Simulation summary

When ScAu4 in I4/m is calculated with r2SCAN, the electron-phonon resistivity at 300 K is 11 μΩ cm.

We ran r2SCAN on the lithium magnesium aluminum silicide Li4Mg2AlSi in P-4m2 and found that its electron-phonon resistivity at 300 K is 13 μΩ cm.

We ran r2SCAN on the scandium hafnium nitride ScHf2N3 in P-3m1 and found that its electron-phonon resistivity at 300 K is 14 μΩ cm.

When the magnesium nitride Mg10N in C2/m is calculated with r2SCAN, the electron-phonon resistivity at 300 K is 12 μΩ cm.

We ran r2SCAN on the titanium niobium boride TiNbB4 in P6/mmm and found that its electron-phonon resistivity at 300 K is 6 μΩ cm.

We ran r2SCAN on Sc2PS in R-3m and found that its electron-phonon resistivity at 300 K is 15 μΩ cm.

When HfZrN2 in R-3m is calculated with PBEsol, the electron-phonon resistivity at 300 K is 13 μΩ cm.

When ordered HfGe0.5Si0.5Te in Pccm is calculated with r2SCAN, the electron-phonon resistivity at 300 K is 17 μΩ cm.